First-principles data

| formula | space group | system | method | remark | result | lab value |
|---|---|---|---|---|---|---|
| MgSiO3 ilmenite | - | -1.5% biaxial strain in the (0001) plane | rigid-ion Morse (force field) | - | softest optical mode frequency at q = 0 (negative if unstable) 211.4 cm⁻¹ | - |
| GeTi3O8 | P312, No. 149 | -4.5% uniaxial strain along [0001], other dimensions held | rigid-ion Morse (force field) | - | softest optical mode frequency at q = 0 (negative if unstable) -85.67 cm⁻¹ | - |
| In2GaPAs2 | Cm, No. 8 | - | PBEsol | - | volume per atom 25 Å3/atom | - |
| ordered Zr0.5Ti0.5H | Pm, No. 6 | - | PET-MAD-S 1.6 (machine-learned potential) | without LO-TO splitting | maximum zone-center phonon frequency (no LO-TO splitting) 1538 cm⁻¹ | - |
| ordered CrI0.5Br2.5 | - | 2D form, +1% biaxial strain in its plane | PBEsol | doubtful | valence band maximum below the vacuum level 6.1 eV | - |
| BaS | P63/mmc, No. 194 | started as wurtzite | PBEsol | - | crystallographic density Dx 3.645 g cm⁻³; average nearest-neighbor distance 3.070 angstrom; lattice constant a 5.318 angstrom; c 6.301 angstrom; min. NN distance for Ba 3.070 angstrom | BaS (Fm-3m): density = 4.25 g/cm³ (given as specific gravity) |
| HfTiNb2N4 | Pmm2, No. 25 | +1.5% biaxial strain in the (001) plane | PBEsol | - | d_max from Nb to its first coordination shell 2.255 angstrom; out-of-plane strain ε⊥ for the (001) orientation -1.099 % | - |
| VOBr | - | sheet, +1.5% biaxial strain in its plane | r2SCAN | - | valence band maximum below the vacuum level 5.6 eV | - |
| YRe2SiC | Cmcm | -2% biaxial strain in the (001) plane | PBE | - | lattice constant a 3.868 angstrom; lattice constant b 10.68 angstrom; c 7.418 angstrom; crystallographic density Dx 10.87 g cm⁻³; average nearest-neighbor distance 2.194 angstrom; minimum first-shell coordination distance d_min of Re 1.925 angstrom | - |
| AuB3O6 | C2, No. 5 | on the lattice of LaB3O6 | PBE | - | softest optical mode frequency at q = 0 (negative if unstable) 80.91 cm⁻¹ | - |
| Cd6ZnS7 | Cm, No. 8 | - | GLLB-SC | - | calculated Eg 2.5 eV | - |
| rhombohedral FeF3 | R-3c | +3% biaxial strain in the (0001) plane, other dimensions held | HSE03 | - | maximum site-projected spin moment 4.148 μB | unstrained FeF3 (rhombohedral, R-3c): ordered moment = 4.45 μB (for Fe, neutron diffraction) |